Ti2Pd2Sn(0001) surface (R-3m, rhombohedral), 14.2 Å thin film / r2SCAN / calculated band gap: 0.00 eV
Cs2ThH2S4(110) surface (P-1, triclinic), 13.1 Å thin film / HSE12s / calculated band gap: 3.56 eV